DFT results

HfO2 (polar orthorhombic Pca2₁) doped with Sc on 6.25% of the cation sublattice and charge-balanced by vacancies on 1.56% of O sites, (111) film at +1% biaxial strain, one quasi-random Hf30Sc2O63 cell, uniform polarization reversal with the polar and spacer layers swapping roles
functional: r2SCAN+rVV10
remark: not checked against measurements
end-point energy difference of the switching path (final minus initial) at fixed dopant arrangement: 8.7 meV per formula unit
Ps along c (ΔP/2): 47.7 μC/cm2
spontaneous polarization along the film normal: 27.4 μC/cm2

polar orthorhombic HfO2 (space group Pca2_1) with 6.25% of the cations replaced by Mg and 6.25% by W, stress-free, one quasi-random Hf28Mg2W2O64 cell, uniform polarization reversal through the tetragonal structure
functional: r²SCAN
remark: not checked against measurements; the tetragonal structure is distorted
end-point energy difference of the switching path (final minus initial) at fixed dopant arrangement: -3.0 meV per formula unit
Ps along c (ΔP/2): 51.0 μC/cm2

polar orthorhombic HfO2 (space group Pca2_1) with 6.25% of the cations replaced by Sc and 3.12% by Mo, stress-free, one quasi-random Hf29Sc2MoO64 cell, uniform polarization reversal with the polar and spacer layers swapping roles
functional: r2SCAN+rVV10
remark: not checked against measurements
end-point energy difference of the switching path (final minus initial) at fixed dopant arrangement: 1.8 meV per formula unit
Ps along c (ΔP/2): 53.9 μC/cm2

polar orthorhombic (Pca21) Hf0.5Zr0.5O2 with Sr on 6.25% of the cation sites and Ta on 12.5% of the cation sites, stress-free, one quasi-random Hf13Zr13Ta4Sr2O64 cell, uniform polarization reversal with the polar and spacer layers swapping roles
functional: r²SCAN
remark: not checked against measurements
end-point energy difference of the switching path (final minus initial) at fixed dopant arrangement: 5.9 meV per formula unit
Ps along c (ΔP/2): 47.8 μC/cm2

polar o-phase (Pca21) Hf0.5Zr0.5O2 containing uncompensated O vacancies at a site concentration of 3.12%, (001) film at -2% biaxial strain, one quasi-random Hf16Zr16O62 cell, uniform polarization reversal with the polar and spacer layers swapping roles
functional: r²SCAN
remark: not checked against measurements
end-point energy difference of the switching path (final minus initial) at fixed dopant arrangement: 11.6 meV per formula unit
Ps along c (ΔP/2): 59.2 μC/cm2

polar orthorhombic (Pca21) HfO2 with In on 6.25% of the cation sites and compensating vacancies on 1.56% of the O sites, (001) film at +2% biaxial strain, one quasi-random Hf30In2O63 cell, uniform polarization reversal through the tetragonal structure
functional: r2SCAN+rVV10
remark: not checked against measurements; the tetragonal structure is no minimum here, so the path may pass by others
end-point energy difference of the switching path (final minus initial) at fixed dopant arrangement: 0.3 meV per formula unit
Ps along c (ΔP/2): 43.3 μC/cm2

polar orthorhombic (Pca21) HfO2 with La on 6.25% of the cation sites, compensating vacancies on 1.56% of the O sites and uncompensated vacancies on 3.12% of the O sites, stress-free, one quasi-random Hf30La2O61 cell, uniform polarization reversal with the polar and spacer layers swapping roles
functional: LDA
remark: not checked against measurements; an electronic state is unsure
end-point energy difference of the switching path (final minus initial) at fixed dopant arrangement: 29.6 meV per formula unit
Ps along c (ΔP/2): 54.5 μC/cm2